With r²SCAN ΔSCF on r²SCAN+rVV10 geometries, we obtain for an Al atom (in CH3Al; bonded to C, and to 3 N of the surface) of the adsorbed product of the step N-H* + N-AlMe2* → (N)2AlMe* + CH4 (earlier: AlMe3 monomer binds at N-H and loses Me as CH4) on AlN(10-10) with one NH2 on each surface Al atom and one H on each surface N atom (adsorbed at an areal density of 1.08/nm²) (remark: not checked against measurements; the product may have lower forms) an Al 2p3/2 chemical shift referenced to Al bonded to 3 C in trimethylaluminum (TMA) vapor of -1.77 eV, an initial-state part of the Al 2p3/2 shift (relative to Al bonded to 3 C in gaseous AlMe3) of -0.25 eV and a final-state (screening) part of the Al 2p3/2 shift (relative to Al bonded to 3 C in gaseous AlMe3) of -1.52 eV.
Calculations on a surface Al atom (bonded to 6 Ru and 2 Al, and to O of the adsorbate; 0.1 Å above the adsorbate-free surface's top heavy atom) beside intact adsorbed AlMe2(OiPr) on clean RuAl(110) surface (adsorbed at an areal density of 1.00/nm²) with RPBE ΔSCF on r²SCAN+rVV10 geometries (remark: its lab check passed, but had no case like this; at best metastable, as a reacted form is lower) yield an Al 2p3/2 core-level shift with respect to the substrate line of 0.68 eV.